Computed values

According to DFT-PBEsol, Cs2P2SO5 (Imm2, no. 44) (remark: doubtful: the cell and its end members may not have kept one structure) has an energy of mixing ΔE_mix (reference states: CsPS3 and CsPO3, both in space group Immm) of 33.75 meV per atom.